DFT results

Crystal & Symmetry & Functional & Re(ε) at 633 nm & Imaginary part of the dielectric function at 633 nm \\
\hline
InV$_{2}$Nb & P4/mmm & DFT (r2SCAN) & 13 & 25 \\
Ga$_{6}$Ru$_{5}$ & Immm & DFT (r2SCAN) & -5.2 & 19 \\
TiHfB$_{3}$ & Cmcm & DFT (r2SCAN) & 7.2 & 18 \\
SnAu$_{2}$AgBa & I$\bar{4}$m2 & DFT (r2SCAN) & -9.7 & 17 \\
AlNi$_{4}$Si & Pmc2$_{1}$ & DFT (r2SCAN) & -6.2 & 17 \\
AuAgSe$_{2}$ & C2/m & DFT (r2SCAN) & 0.60 & 17 \\
AlPdLa & Pbcm & DFT (r2SCAN) & -6.0 & 18 \\
La6RhP2S3 & C2/m & r2SCAN+rVV10 & 5.9 & 4.7 \\
Pt$_{2}$Pd$_{6}$Nb & C2/m & DFT (r2SCAN) & -7.1 & 31 \\
CaLaMg2 & P4/mmm & DFT (r2SCAN) & -5.0 & 12 \\
Bi$_{2}$PdMg$_{8}$ & C2/m & DFT (r2SCAN) & -0.51 & 20 \\
AlZnPd$_{2}$ & Fm$\bar{3}$m & DFT (r2SCAN) & -9.0 & 3.2 \\
white tin (Sn) & - & DFT (r2SCAN) & -36 & 29 \\
Y$_{5}$Te$_{4}$S & I4/mmm & r2SCAN+rVV10 & 0.00 & 6.8 \\
Pd$_{2}$LaCaGe$_{4}$ & Amm2 & DFT (r2SCAN) & -0.37 & 13 \\
ScMg5 & C2/m & DFT (r2SCAN) & -17 & 22 \\
Sn$_{2}$Ga$_{3}$Mg$_{8}$ & Cmmm & DFT (r2SCAN) & 1.3 & 33 \\
Ti2Pd8Ge & Immm & DFT (r2SCAN) & 9.2 & 31 \\
Rh$_{2}$NdP$_{2}$ & P4/nmm & DFT (r2SCAN) & 2.0 & 18 \\
Mg2In5Bi & Pbam & DFT (r2SCAN) & -34 & 21 \\
Pd$_{6}$Sr$_{2}$SiB & R$\bar{3}$m & DFT (r2SCAN) & 3.8 & 18 \\
Pd3Ag2Au6 & C2/m & DFT (r2SCAN) & -7.3 & 14 \\
InSnSb2 & R-3m & r2SCAN+rVV10 & -28 & 29 \\
L10-ordered AuFe & - & DFT (r2SCAN) & -10 & 11 \\